- HfZrO4 in Pc, F on O's site next to Si on Hf's site, an ordered alloy, in its lowest form at each charge: HSE06 (remark: not checked against measurements) relaxation volume in charge state +1 with the Fermi level at the valence band maximum 5.0 Å3, Ω_rel for q = +1 with E_F at the conduction-band minimum 6.7 Å3, sensitivity of the defect formation energy to biaxial tensile strain in the (001) plane, charge state +1, electron chemical potential at the VBM -96 meV/%, dE^f/dε under [100] uniaxial tension, charge state +1, E_F = E_V -81 meV/%
- tantalum in Im-3m, cubic, Ge_Ta center: r2SCAN Ω_rel (supercell size: 216 sites) -3.1 Å3, nearest defect atom–Ta distance 2.87 angstrom, Bader net charge of the germanium atom forming the defect -1.07 e
- tungsten in Im-3m, cubic, diffusion of interstitial S, rate-limiting transition state for 3D diffusion, S adjacent to 6 W: r2SCAN (remark: rough, from a coarse k-mesh) relaxation volume 19.0 Å3
- wurtzite aluminum nitride, Si_N center, lowest-energy configuration for each charge state: DD-r²SCAN (remark: not checked against measurements) relaxation volume in charge state -1 with the Fermi level at the valence band maximum 19.6 Å3, Ω_rel for q = -1 with E_F at the conduction-band minimum 12.6 Å3, sensitivity of the defect formation energy to biaxial tensile strain in the (001) plane, charge state -1, electron chemical potential at the VBM -524 meV/%, dE^f/dε under [100] uniaxial tension, charge state -1, E_F = E_V -187 meV/%
- hafnium oxide in Pca21, orthorhombic, C_O–F_O pair, lowest-energy configuration for each charge state: DD-r²SCAN (remark: not checked against measurements) relaxation volume in charge state -1 with the Fermi level at the valence band maximum 7.4 Å3, Ω_rel for q = -1 with E_F at the conduction-band minimum 5.6 Å3, sensitivity of the defect formation energy to biaxial tensile strain in the (001) plane, charge state -1, electron chemical potential at the VBM -114 meV/%, dE^f/dε under [100] uniaxial tension, charge state -1, E_F = E_V -1 meV/%
- C in Fd-3m, In on C's site, in its lowest form at each charge: r2SCAN relaxation volume in charge state 0 16.4 Å3, slope of the defect formation energy versus biaxial strain in the (001) plane (tensile positive) for charge state 0 -826 meV/%, dE_f/dε for uniaxial stress ∥ [110] (ε > 0 in tension, q = 0, min. over orientations) -445 meV/%, highest slope of formation energy vs. tensile strain among defect orientations, uniaxial stress along [110], charge 0 -370 meV/%
- B31 nickel monosilicide, Al_Si center: RPBE (remark: not checked against measurements) relaxation volume 2.0 Å3, rate of change of formation energy with (001) in-plane biaxial tensile strain -15 meV/%, formation energy change per unit tensile strain under [100] uniaxial stress -11 meV/%
- c-silicon, Al_Si–As_Si pair, lowest-energy configuration for each charge state: HSE06 relaxation volume in charge state 0 7.0 Å3, slope of the defect formation energy versus biaxial strain in the (001) plane (tensile positive) for charge state 0 -53 meV/%, dE_f/dε for uniaxial stress ∥ [110] (ε > 0 in tension, q = 0, min. over orientations) -27 meV/%, highest slope of formation energy vs. tensile strain among defect orientations, uniaxial stress along [110], charge 0 -23 meV/%
- 4H-SiC in P63mc, N on C's site next to a vacancy of C, in its lowest form at each charge: r2SCAN (remark: not checked against measurements) relaxation volume in charge state -1 with the Fermi level at the valence band maximum -1.4 Å3, Ω_rel for q = -1 with E_F at the conduction-band minimum -1.8 Å3, sensitivity of the defect formation energy to biaxial tensile strain in the (001) plane, charge state -1, electron chemical potential at the VBM 256 meV/%, rate of change of the formation energy with uniaxial-stress tensile strain along [100], q = -1, Fermi energy at the valence band edge, lowest value over orientations -63 meV/%, strain coefficient of the formation energy (tension positive) for uniaxial loading along [100] with free lateral relaxation, most positive over orientations, charge -1, Fermi level at E_V 185 meV/%
- cobalt in Fm-3m, cubic, B_i center, ferromagnetic state, most favorable site, B–Co coordination number 6: RPBE (remark: rough, from a coarse k-mesh) relaxation volume 6.8 Å3
- sinoite (disilicon dinitride oxide), B_Si–H_i pair, lowest-energy configuration for each charge state: HSE06 (remark: not checked against measurements) relaxation volume in charge state +1 with the Fermi level at the valence band maximum -12.0 Å3, Ω_rel for q = +1 with E_F at the conduction-band minimum -2.7 Å3
- hexagonal La2O3 in P-3m1, C on O's site, in its lowest form at each charge: r2SCAN (remark: not checked against measurements) relaxation volume in charge state -2 with the Fermi level at the valence band maximum 11.8 Å3, Ω_rel for q = -2 with E_F at the conduction-band minimum 11.2 Å3, sensitivity of the defect formation energy to biaxial tensile strain in the (001) plane, charge state -2, electron chemical potential at the VBM -119 meV/%, dE^f/dε under [100] uniaxial tension, charge state -2, E_F = E_V -23 meV/%
- β-gallium oxide in C2/m, monoclinic, Nb_Ga center, lowest-energy configuration for each charge state: r2SCAN (remark: not checked against measurements) relaxation volume in charge state +1 with the Fermi level at the valence band maximum 6.3 Å3, Ω_rel for q = +1 with E_F at the conduction-band minimum 13.5 Å3
- zinc-blende SiGe in F-43m, S on Si's site, an ordered alloy, in its lowest form at each charge: HSE06 (remark: not checked against measurements) relaxation volume in charge state +2 with the Fermi level at the valence band maximum 4.4 Å3, Ω_rel for q = +2 with E_F at the conduction-band minimum -1.3 Å3, sensitivity of the defect formation energy to biaxial tensile strain in the (001) plane, charge state +2, electron chemical potential at the VBM -30 meV/%, dE^f/dε under [110] uniaxial tension, charge state +2, E_F = E_V -14 meV/%
- ruthenium aluminide in Pm-3m, cubic, V_Ru–O complex, O adjacent to 2 Al and 3 Ru: r2SCAN (remark: rough, from a coarse k-mesh) relaxation volume 5.6 Å3
- vanadium disilicide in P6222, hexagonal, P_i center: r2SCAN Ω_rel (supercell size: 243 sites) 18.5 Å3, nearest defect atom–Si distance 2.16 angstrom, Bader net charge of the phosphorus atom forming the defect -2.48 e